Task: estimate the r2SCAN result for NaPbF₃ [R3c, no. 161].
Answer: computed least direct gap 4.96 eV and computed band gap with spin-orbit coupling 4.57 eV

Task: estimate the HSE06 result for Mg₂In₃CrS₈ [R-3m, no. 166].
Answer: computed least direct gap 2.60 eV